DFT results

| crystal | symmetry | case | theory | remark | result |
|---|---|---|---|---|---|
| Al3GaLa4 | C2/m | - | PBEsol | - | Debye temperature (elastic) 274.8 K |
| MoSn2S6 | P-31m | - | LDA | doubtful: it includes the strain energy of another functional's geometry | enthalpy of formation -0.55 eV per atom |
| Co4Sc3Ta | P4/mmm | under biaxial strain of -1% in the (001) plane | PBEsol | - | volume per atom 14.3 Å³/atom |
| TlInMnSnI6 | R3 | - | HSE06 | - | maximum local spin moment 4.545 μ_B |